Computed values

According to transition-state theory on HSE06-D3(BJ)//r²SCAN+rVV10 with a CCSD(T) cluster correction, the etch step (*O)3Si(OCH3) + HCl(g) → (*O)2SiCl(OCH3) + *OH (HCl breaking the Si-O back bond) on α-cristobalite SiO2(101) with 4.9 single silanols per nm² (1.63 nm² cell) (remark: r2SCAN+rVV10 missed its lab check on barriers) has a log10 of the rate of passage through the TS in s⁻¹ per free site from the gas-phase reactant at 1 Torr and 25 °C of -22.5, a log10 of the rate of passage through the TS in s⁻¹ per free site from the gas-phase reactant at 1 Torr and 250 °C of -11.9, a log10 of the rate of passage through the TS in s⁻¹ per free site from the gas-phase reactant at 1 Torr and 600 °C of -6.1, a log base 10 of the per-second reaction rate constant of the adsorbed species at 25 °C of -17.8, a log base 10 of the per-second reaction rate constant of the adsorbed species at 250 °C of -4.8 and a log base 10 of the per-second reaction rate constant of the adsorbed species at 600 °C of 2.2.

According to transition-state theory on HSE06-D3(BJ)//r²SCAN+rVV10 with a CCSD(T) cluster correction, the reaction H(g) + Cl* → HCl(g) (abstraction by a radical) at a surface Si atom on Cl-passivated Si(111) (A = 1.15 nm² per surface cell) (remark: r2SCAN+rVV10 missed its lab check on barriers) has a log rate (base 10, s⁻¹ per free site) with the gas at 1 Torr as the initial state, at 400 °C of 2.3, a log rate (base 10, s⁻¹ per free site) with the gas at 1 Torr as the initial state, at 600 °C of 3.2, a log rate (base 10, s⁻¹ per free site) with the gas at 1 Torr as the initial state, at 800 °C of 3.8 and a log rate (base 10, s⁻¹ per free site) with the gas at 1 Torr as the initial state, at 1000 °C of 4.2.

At the transition-state theory on HSE06-D3(BJ)//r²SCAN+rVV10 level, the etch step (*Si)2(*SiH)Ge(OH) + H2O(g) → (*Si)(*SiH)Ge(OH)2 + *SiH (H2O breaking the Ge-Si back bond) on Si0.5Ge0.5(100)-(2×1), with one H on each dimer atom (at the Ge that starts bonded to O at 1.81, Si at 2.40, Si at 2.42 and Si at 2.46 Å, whose 2.42 Å bond breaks, 1.22 nm² cell) (remark: r2SCAN+rVV10 missed its lab check on barriers; one random arrangement of the alloy) shows a log10 of the rate of passage through the TS in s⁻¹ per free site from the gas-phase reactant at 1 Torr and 25 °C of -20.8, a log10 of the rate of passage through the TS in s⁻¹ per free site from the gas-phase reactant at 1 Torr and 250 °C of -11.1, a log10 of the rate of passage through the TS in s⁻¹ per free site from the gas-phase reactant at 1 Torr and 600 °C of -5.9, a log base 10 of the per-second reaction rate constant of the adsorbed species at 25 °C of -17.9, a log base 10 of the per-second reaction rate constant of the adsorbed species at 250 °C of -5.5 and a log base 10 of the per-second reaction rate constant of the adsorbed species at 600 °C of 1.1.